Calculations on NH$_3$-facilitated water attack on cluster-modeled TiO$_2$ (Ti(OH)$_3$-OTi(OH)$_3$) with Ti-O bond rupture in an aqueous medium (hydrolytic pathway, 1 M etchant, 3 added explicit waters) with ωB97M-V/SMD//B3LYP-D4 (remark: this method missed its lab check; includes the metal's uptake of water; the metal may hold too few waters; forms with a further bridge, which can be much lower, were left out) yield a transition-state electronic energy for Ti–O bond cleavage relative to separated reactants of -63.9 kJ/mol.
With ωB97M-V/SMD//B3LYP-D4, we obtain for Sn-O bond breaking by OH⁻(aq) in SnO modeled as a Sn(OH)-OSnOH cluster (hydrolytic pathway, 1 M etchant, 3 added explicit waters) (remark: this method missed its lab check; no saddle was found, so a constrained structure stands in for it; includes the metal's uptake of water; the metal may hold too few waters; forms with a further bridge, which can be much lower, were left out) a transition-state electronic energy for Sn–O bond cleavage relative to separated reactants of -142.3 kJ/mol.